Compound  Space group  Functional  Result
BaSe2Tl  I-42m  r2SCAN+rVV10  share of Tl s in the valence edge 18 %
CrI7Tc  P42/m  r2SCAN+rVV10  net moment 0.00 μB/atom
B4LaLiRh4  F222  DFT-r2SCAN  calculated band gap 0.00 eV
CoNi2P  I-4  DFT-PBE  volume 10.8 Å³/atom